Computed values

[r2SCAN] LaYPt2Ga2 in P-3m1, no. 164: nearest neighbours (Pt–Ga) = 2.57 Å, nearest neighbours (Y–Ga) = 3.05 Å, nearest neighbours (La–Pt) = 3.30 Å
[r2SCAN+rVV10] AgSbH2F8 in P-1, no. 2: nearest neighbours (H–F) = 0.95 Å, nearest neighbours (Sb–F) = 1.87 Å, nearest neighbours (Ag–F) = 2.42 Å
[r2SCAN] Mg5PtZn4 in P4/mmm, no. 123: nearest neighbours (Mg–Pt) = 2.73 Å, nearest neighbours (Mg–Zn) = 2.80 Å
[r2SCAN+rVV10] C10H24BrN2NaO5 in C2, no. 5: nearest neighbours (O–H) = 0.98 Å, nearest neighbours (C–H) = 1.08 Å, nearest neighbours (C–O) = 1.25 Å, nearest neighbours (C–N) = 1.50 Å, nearest neighbours (Na–O) = 2.24 Å, nearest neighbours (H–Br) = 2.73 Å
[r2SCAN+rVV10] C8H5MnO3 in P2_1/c, no. 14: nearest neighbours (H–C) = 1.08 Å, nearest neighbours (C–O) = 1.15 Å, nearest neighbours (Mn–C) = 1.76 Å
[r2SCAN] LiAg3Pt2O6 in C2/m: nearest neighbours (Pt–O) = 2.02 Å, nearest neighbours (Li–O) = 2.07 Å, nearest neighbours (Ag–O) = 2.09 Å
[r2SCAN] BaPtO3 (barium platinate) in P6_3cm, no. 185: nearest neighbours (Pt–O) = 2.03 Å, nearest neighbours (Ba–O) = 2.74 Å
[r2SCAN+rVV10] KCa2PuBr8 in P2/m: nearest neighbours (Ca–Br) = 2.84 Å, nearest neighbours (Pu–Br) = 2.86 Å, nearest neighbours (K–Br) = 3.10 Å
[r2SCAN] Zr6RuSe2 in P-62m, no. 189: nearest neighbours (Zr–Ru) = 2.63 Å, nearest neighbours (Zr–Se) = 2.89 Å
[r2SCAN] CaPdAuGe2 in I-4m2, no. 119: nearest neighbours (Ge–Ge) = 2.47 Å, nearest neighbours (Au–Ge) = 2.55 Å, nearest neighbours (Pd–Ge) = 2.55 Å, nearest neighbours (Ca–Ge) = 3.33 Å
[r2SCAN+rVV10] Cs3NaAg2P2 in Pm, no. 6: nearest neighbours (Ag–P) = 2.42 Å, nearest neighbours (Na–P) = 3.04 Å, nearest neighbours (Cs–P) = 3.47 Å, nearest neighbours (Cs–Na) = 3.63 Å
[r2SCAN] Sc3Mg4Pd4 in Immm: nearest neighbours (Mg–Pd) = 2.69 Å, nearest neighbours (Sc–Pd) = 2.74 Å
[r2SCAN] BaCaMg2Ni in P4/mmm: nearest neighbours (Mg–Ni) = 2.62 Å, nearest neighbours (Ca–Ni) = 2.63 Å, nearest neighbours (Ba–Ca) = 3.70 Å
[r2SCAN] KBaIrH6 in F-43m, no. 216: nearest neighbours (Ir–H) = 1.68 Å, nearest neighbours (Ba–H) = 2.85 Å, nearest neighbours (K–H) = 2.85 Å
[r2SCAN+rVV10] MgCd3Br8 in R-3m: nearest neighbours (Mg–Br) = 2.70 Å, nearest neighbours (Cd–Br) = 2.77 Å
[r2SCAN] SrUO2N in I4/mcm: nearest neighbours (U–N) = 2.14 Å, nearest neighbours (U–O) = 2.22 Å, nearest neighbours (Sr–O) = 2.61 Å